Simulation summary

NaYSeTe [R3m, #160] by PET-MAD-S 1.6 (machine-learned potential) → lowest optical phonon at the zone centre (negative if imaginary) 104.8 cm⁻¹, mean lattice thermal conductivity at 300 K 2.558 W/(m K), lattice thermal conductivity across the c axis at 300 K 3.244 W/(m K), lattice thermal conductivity along the c axis at 300 K 1.186 W/(m K), mean lattice thermal conductivity at 300 K with a single isotope of each element 2.593 W/(m K)